| Formula | Space group | System | Method | Result |
|---|---|---|---|---|
| orthorhombic intermetallic Ba4Pd3Cu | Pmm2, #25 | substitutional gold impurity at the palladium site (site 1 of 3), sublattice concentration 1/12 | BEEF-vdW | electronic DOS in a window of about ±0.4 eV centered on the Fermi energy 0.534 states/eV per atom |
| trigonal cobalt silicide (Co3Si2) | P-3m1, #164 | substitutional antimony impurity at the silicon site, sublattice concentration 1/12 | HSE | electronic DOS in a window of about ±0.4 eV centered on the Fermi energy 0.207 states/eV per atom |
| orthorhombic intermetallic CrPdAgAu | Pmmm, #47 | - | GGA-PBEsol | electronic DOS in a window of about ±0.4 eV centered on the Fermi energy 0.635 states/eV per atom; spin polarization P close to the Fermi level 76.03 %; shear modulus (VRH average) 56.14 GPa; E_Hill 150.2 GPa; largest atomic spin magnetic moment 3.619 Bohr magnetons; energy of mixing ΔE_mix (reference states: CrPdAu2 and CrPdAg2, both in space group P4/mmm) -17.46 meV atom⁻¹ |
| tetragonal palladium gold arsenide (Pd5AuAs) | P4/mmm, #123 | substitutional zinc impurity at the palladium site (11-fold site), sublattice concentration 1/20 | r²SCAN | electronic DOS in a window of about ±0.4 eV centered on the Fermi energy 0.457 states/eV per atom |
| rhombohedral calcium hafnium sulfide (CaHf4S8) | R-3m, #166 | neutral hafnium vacancy defect (site 2 of 2), 26-atom supercell | r2SCAN+SOC | electronic DOS in a window of about ±0.4 eV centered on the Fermi energy 0.348 states/eV per atom |
| LaPdIn4Ga2 | P4/mmm | neutral O interstitial, 32-atom cell | r²SCAN | electronic DOS in a window of about ±0.4 eV centered on the Fermi energy 0.285 states/eV per atom |
| tetragonal nickel gallium arsenide (Ni7GaAs2) | I4/mmm, #139 | - | r²SCAN | electronic DOS in a window of about ±0.4 eV centered on the Fermi energy 0.553 states/eV per atom |
| Ba2Ir3O9 | I23 | Ru substituting for Ir, 1 in 6 | r²SCAN | electronic DOS in a window of about ±0.4 eV centered on the Fermi energy 0.520 states/eV per atom |
| La4AsTe3 | Cmmm | Cl substituting for Te (site 2 of 2), 1 in 12 | HSE12 | electronic DOS in a window of about ±0.4 eV centered on the Fermi energy 0.394 states/eV per atom |
| orthorhombic molybdenum nickel boride (MoNiB2) | Pnma, #62 | neutral nickel vacancy defect, 32-atom supercell | r2SCAN+rVV10 | electronic DOS in a window of about ±0.4 eV centered on the Fermi energy 0.282 states/eV per atom |
| rhombohedral cobalt copper sulfide (Co3CuS8) | R-3, #148 | substitutional tellurium impurity at the sulfur site (next to 3 Co and 1 S), sublattice concentration 1/16 | HISS | electronic DOS in a window of about ±0.4 eV centered on the Fermi energy 0.227 states/eV per atom |
| Mg3Ir2CuIn3 | P-62m | - | HSE03 | electronic DOS in a window of about ±0.4 eV centered on the Fermi energy 0.356 states/eV per atom |